According to HSE06, TiPtAu (P4/nmm, No. 129) has an enthalpy of formation of -0.83 eV atom⁻¹.
According to SCAN+rVV10, Ca₃Al₄Cd₂ (P6̄2m, No. 189) has an average volume per atom of 23.0 Å3/atom.
At the PET-OMAD-S (machine-learned potential) level, BaSn₂S₃ (I4/mmm, No. 139) (remark: without LO-TO splitting) shows a highest Γ-point phonon frequency of 223 cm^-1.
According to RPA@r2SCAN, HfZr₂MoN₄ (I4/mmm, No. 139) has an enthalpy of formation of -1.42 eV atom⁻¹.
According to PET-OMat-S (machine-learned potential), WCoPt (Imm2, No. 44) (under uniaxial strain of +2% in the [010] direction, other dimensions fixed) (remark: without LO-TO splitting) has a highest Γ-point phonon frequency of 202 cm^-1.
According to PET-OMAD-S (machine-learned potential), In3BN2P2 (P-4m2) (+0.75% biaxial strain in the (001) plane) (remark: without LO-TO splitting) has a highest Γ-point phonon frequency of 630 cm^-1.
According to HISS, EuNiZnAl₂ (I4mm, No. 107) (remark: without LO-TO splitting) has a highest Γ-point phonon frequency of 297 cm^-1.
At the PBEsol level, CsNaCdO₂ (C2/m, No. 12) shows an enthalpy of formation of -1.17 eV atom⁻¹.
At the HSE06 level, zinc-blende ZnS (F-43m) (+3% uniaxial strain along [110], other dimensions held) shows a computed VBM–CBM gap of 3.18 eV. As measured, unstrained ZnS (sphalerite, F-43m) has a band gap of 3.6 eV (at Γ).
At the RPA@r2SCAN level, CuAgGaAlO₄ (I4̄, No. 82) shows an enthalpy of formation of -1.74 eV atom⁻¹.
According to r²SCAN, Fe₅MoGe₂ (P4̄m2, No. 115) has an enthalpy of formation of 0.05 eV atom⁻¹.
According to MACE-MPA-0 (machine-learned potential), Sr₂Sb₂O₂S₃ (C2/m, No. 12) (remark: without LO-TO splitting) has a highest Γ-point phonon frequency of 612 cm^-1.
At the LDA level, In₅GaSe₃S₃ (P3m1, No. 156) (under biaxial strain of +0.75% in the (0001) plane) shows an average volume per atom of 26.0 Å3/atom.
At the HSE06 level, CsNaO (P4/nmm, No. 129) shows an average volume per atom of 22.4 Å3/atom.
According to r²SCAN, Zn₆MgS₆Se (R3m, No. 160) has a computed lowest direct band-gap energy E_dir of 2.289 eV.
According to r²SCAN, YNi₂B₂ (C2/c, No. 15) has a length of lattice vector a of 8.377 angstrom, a b of 5.280 angstrom, a unit cell dimension c of 6.802 angstrom, a density ρ of 6.300 g/cm^3, an average nearest-neighbour interatomic distance of 2.049 angstrom and a cell angle beta (conventional cell) of 127.0 deg.